Simulation summary

cubic PbSe (F-43m, no. 216)
functional: MACE-MPA-0 (machine-learned potential)
remark: without LO-TO splitting
maximum zone-center phonon frequency (no LO-TO splitting): 122 cm^-1
observed: PbSe (rock-salt, Fm-3m): zone-centre TO phonon = 5.5 meV, or 44.4 cm⁻¹

orthorhombic FeNa2O4 (Cmcm, no. 63), biaxially strained by -0.8% in the (001) plane
functional: PET-OMat-S (machine-learned potential)
remark: without LO-TO splitting
maximum zone-center phonon frequency (no LO-TO splitting): 862 cm^-1